DFT results

Al2SeS in R3m was studied in HSE06@PBE, where its computed E_g^dir equals 3.251 eV.